Simulation summary

DFT-LDA gives cobalt monoboride(001) surface (Pnma) (7.8-Å-thick slab) a WF of 5.3 eV.